Computed values

A neutral Hf vacancy in rhombohedral HfLi2O6Te (space group R3) (70-atom supercell, elemental reference states) was studied in r2SCAN+D3(BJ), where its defect formation energy equals 18.2 eV.

A neutral Rh vacancy in tetragonal CaNRh (space group P42/mmc) (24-atom supercell, elemental reference states) was studied in MACE-MPA-0 (machine-learned potential), where its defect formation energy equals 1.2 eV.

A neutral Bi vacancy in tetragonal BaBi2Pd4 (space group P42/mnm) (28-atom supercell, elemental reference states) was studied in DFT (PBEsol), where its defect formation energy equals 1.5 eV.

A neutral W vacancy (next to 4 Mo and 4 Ta) in orthorhombic Mo3TaW4 (space group Pmmm) (32-atom supercell, elemental reference states) was studied in HSE06 hybrid DFT (remark: doubtful: it includes the strain energy of another functional's geometry), where its defect formation energy equals 3.9 eV.

Within PET-MAD-S 1.6 (machine-learned potential), a neutral La vacancy (5-fold site) in rhombohedral As3La8NP3 (space group R-3m) (30-atom supercell, elemental reference states) is found to have a defect formation energy of 3.3 eV.

Within r2SCAN+rVV10, a neutral C interstitial in ScVFe4 (space group F-43m) (24-atom cell, from the pure elements) (remark: doubtful) is found to have a defect formation energy of 0.7 eV.

A neutral Ga vacancy (site 3 of 3) in monoclinic Al3AsGa3Sb5 (space group Pm) (24-atom supercell, elemental reference states) was studied in r2SCAN meta-GGA (remark: doubtful), where its defect formation energy equals 2.5 eV.

Within r2SCAN meta-GGA, a neutral Sb-on-Al antisite (site 3 of 3) in orthorhombic Al3As3In2Sb2 (space group Imm2) (50-atom supercell, elemental reference states) is found to have a defect formation energy of 2.3 eV.

A neutral Cs vacancy (8-fold site) in rhombohedral Cs4Se9Sn3Sr (space group R3) (34-atom supercell, elemental reference states) was studied in HSE06 hybrid DFT (remark: doubtful: it includes the strain energy of another functional's geometry), where its defect formation energy equals 3.7 eV.

A neutral Nb-on-Ta antisite in orthorhombic NbTaW6 (space group Cmmm) (32-atom supercell, elemental reference states) was studied in DFT (PBEsol), where its defect formation energy equals 0.1 eV.

A neutral O vacancy (next to 2 Pt and 1 Ru) in RuPtO4 (space group P21/c) (24-atom cell, from the pure elements) was studied in optB88-vdW (remark: doubtful: it includes the strain energy of another functional's geometry), where its defect formation energy equals 2.6 eV.

A neutral P vacancy (site 3 of 3) in In6P5As (space group Pmm2) (24-atom cell, from the pure elements) was studied in DFT (PBEsol), where its defect formation energy equals 2.3 eV.

Within SG4, a neutral Zr vacancy in HfZr2B6 (space group P-31m) (27-atom cell, from the pure elements) (remark: doubtful: it includes the strain energy of another functional's geometry) is found to have a defect formation energy of 6.4 eV.

Within r2SCAN meta-GGA, a neutral O vacancy (3-fold site) in monoclinic C2MgO4 (space group P21/c) (28-atom supercell, elemental reference states) is found to have a defect formation energy of 5.5 eV.

A neutral Zr vacancy (12-fold site) in hexagonal Bi2GaZr6 (space group P-62m) (27-atom supercell, elemental reference states) was studied in DFT-LDA (remark: doubtful: it includes the strain energy of another functional's geometry), where its defect formation energy equals 2.9 eV.

Within DFT-LDA, a neutral Zn vacancy (site 3 of 3) in orthorhombic As3CdCsZn3 (space group Pmm2) (32-atom supercell, elemental reference states) (remark: doubtful: it includes the strain energy of another functional's geometry) is found to have a defect formation energy of 1.1 eV.

A neutral Ru vacancy (next to 6 Co, 1 Nb, 2 Ru and 3 Ta) in Ta2NbRu4Co5 (space group Pm) (24-atom cell, from the pure elements) was studied in rVV10 (remark: doubtful: it includes the strain energy of another functional's geometry), where its defect formation energy equals 1.5 eV.

A neutral native Ti interstitial in trigonal P2TiW (space group P-3m1) (36-atom supercell, elemental reference states) was studied in PET-MAD-S 1.6 (machine-learned potential), where its defect formation energy equals 3.5 eV.

A neutral O vacancy in tetragonal Ba2IrO4 (space group P4/mmm) (28-atom supercell, elemental reference states) was studied in DFT (PBEsol) (remark: not the ground state), where its defect formation energy equals 3.3 eV.

The neutral N interstitial in hexagonal HfPdZn4 (space group P6/mmm) (36-atom supercell, elemental reference states) was studied in r2SCAN+SOC (remark: doubtful: it includes the strain energy of another functional's geometry), where its defect formation energy equals -0.6 eV.

Within HSE06 hybrid DFT, a neutral Os vacancy in cubic O6OsSr2Ti (space group Fm-3m) (40-atom supercell, elemental reference states) (remark: doubtful: it includes the strain energy of another functional's geometry) is found to have a defect formation energy of 2.7 eV.

A neutral Ga-on-In antisite (site 1 of 2) in tetragonal GaIn3P4 (space group I-42m) (32-atom supercell, elemental reference states) was studied in SevenNet-0 (machine-learned potential), where its defect formation energy equals -0.3 eV.

Within PET-OMat-S (machine-learned potential), a neutral Ir vacancy (site 2 of 2) in tetragonal Al2CrCuIr2Zr2 (space group P-4m2) (32-atom supercell, elemental reference states) is found to have a defect formation energy of 2.5 eV.

A neutral Au-on-La antisite (14-fold site) in tetragonal AuLa5Pd2 (space group I4/mcm) (32-atom supercell, elemental reference states) was studied in MACE-MPA-0 (machine-learned potential), where its defect formation energy equals -1.4 eV.